Within HSE06 hybrid DFT, hexagonal Ra₃GaN₃ (P6₃/m, No. 176) is found to have a calculated minimum vertical gap between the valence and conduction bands of 0.57 eV, a calculated fundamental gap including spin–orbit effects of 0.47 eV and a calculated minimum direct band gap with spin-orbit coupling of 0.57 eV. MnInO3 (P63/mmc) was studied in GW (G0W0@r2SCAN), where its calculated minimum vertical gap between the valence and conduction bands equals 1.64 eV, its calculated fundamental gap including spin–orbit effects equals 1.42 eV, its QP renormalization factor Z_VBM equals 0.70 and its QP renormalization factor Z_CBM equals 0.72.